Simulation summary

1. Zr3Cr2N5 in C2/m, neutral V_Cr, 30 atoms per supercell, pure elements as reference: r2SCAN+rVV10 formation enthalpy 0.36 eV
2. La3Pd4 in R-3, neutral V_Pd (site 1 of 3), palladium-rich, 28 atoms/cell: MACE-MPA-0 (machine-learned potential) formation enthalpy 1.32 eV